Calculated properties

| formula | case | theory | result |
|---|---|---|---|
| the first transition state in the aqueous cleavage of the Si-N bond of Si(NH2)(OH)2-N(SiH3)2 (a cluster model of silicon nitride) by two HF | 3 further explicit waters, etchant at 1 mol/L, its parts already together, associative path; at this point: Si-F forms | B3LYP-D4/C-PCM | r(Si–N_leaving) 1.710 Å; imaginary frequency (absolute value) 133 1/cm; length of the partially formed Si-F bond 2.380 Å; bond angle between the attacking and departing groups 85 deg |
| first intermediate for cleavage by aqueous F⁻ of the Si–N bond joining Si(NH₂)₂(OH) to NHSiH₃ in a silicon nitride cluster model | 6 further explicit waters, etchant at 1 mol/L, associative path; at this point: adduct | B3LYP-D4/C-PCM | r(Si–N_leaving) 1.766 Å; new-bond length d(Si–F) 1.777 Å; angle between the newly formed bond and the leaving-group bond 87 deg |